First-principles data

When In incorporated on the Ga sublattice in Sc<sub>2</sub>ZnGa (P4/mmm, #123) (substituted fraction x = 1/8) is calculated with PET-OMat-S (machine-learned potential), the energy of substitution is 0.47 eV.
When Pb substituting for Bi in Sc4ZrNi2Bi (Fmmm) (1 in 4) is calculated with optPBE-vdW (remark: doubtful: it includes the strain energy of another functional's geometry), the energy of substitution is 0.50 eV.
When Pd substituting for Au in CoAuSn6 (R-3) (1 in 4) is calculated with DFT-LDA (remark: doubtful: it includes the strain energy of another functional's geometry), the energy of substitution is -0.35 eV.
We ran r2SCAN+rVV10 on Au substituting for Hg in Mg2CdHgSe4 (I-42m) (1 in 4) and found that its energy of substitution is 1.59 eV.